DFT results

formula; space group; system; method; average outward relaxation of the first-neighbor shell around the defect [angstrom]; largest displacement of a host atom [angstrom]
cubic ordered Zr₀.₅Ti₀.₅Zn₂; F4̄3m; neutral V_Zr defect, 24-atom supercell; r²SCAN; -0.009; 0.041